Simulation summary

Crystal	Space group	Method	Result
BiMgO2F	P4mm	r2SCAN + SOC	valence spin splitting 27 meV; valence spin splitting coefficient α 0.39 eV Å; conduction spin splitting 150 meV; conduction spin splitting coefficient α 1.3 eV Å
K2IF5	P-1	r2SCAN + SOC	valence spin splitting 0.00 meV; valence spin splitting coefficient α 0.00 eV Å; conduction spin splitting 0.00 meV; conduction spin splitting coefficient α 0.00 eV Å
Na5CuO2(OH)2	Pnma	r2SCAN + SOC	valence spin splitting 0.00 meV; valence spin splitting coefficient α 0.00 eV Å; conduction spin splitting 0.00 meV; conduction spin splitting coefficient α 0.00 eV Å
Li2SrSiO4	I-42m	r2SCAN + SOC	valence spin splitting 0.00 meV; conduction spin splitting 0.00 meV
SrPbU2O8	R-3m	r2SCAN + SOC	valence spin splitting 0.00 meV; valence spin splitting coefficient α 0.00 eV Å; conduction spin splitting 0.00 meV; conduction spin splitting coefficient α 0.00 eV Å
C7H6N4S	P-1	r2SCAN + SOC	valence spin splitting 0.00 meV; valence spin splitting coefficient α 0.00 eV Å; conduction spin splitting 0.00 meV; conduction spin splitting coefficient α 0.00 eV Å
Rb2MgGeCl6	Fm-3m	r2SCAN + SOC	valence spin splitting 0.00 meV; valence spin splitting coefficient α 0.00 eV Å; conduction spin splitting 0.00 meV; conduction spin splitting coefficient α 0.00 eV Å
RbScGeTe3	P21/m	r2SCAN + SOC	valence spin splitting 0.00 meV; valence spin splitting coefficient α 0.00 eV Å; conduction spin splitting 0.00 meV; conduction spin splitting coefficient α 0.00 eV Å
FrCaAlF6	Imma	r2SCAN + SOC	valence spin splitting 0.00 meV; valence spin splitting coefficient α 0.00 eV Å; conduction spin splitting 0.00 meV; conduction spin splitting coefficient α 0.00 eV Å
Sc2H2Br3Cl	P3m1	r2SCAN + SOC	valence spin splitting 17 meV; valence spin splitting coefficient α 0.13 eV Å; conduction spin splitting 10 meV
La2H2I3Cl	P3m1	r2SCAN + SOC	valence spin splitting 10 meV; conduction spin splitting 0.00 meV
YbP2N4	Cc	r2SCAN + SOC	valence spin splitting 3 meV; conduction spin splitting 11 meV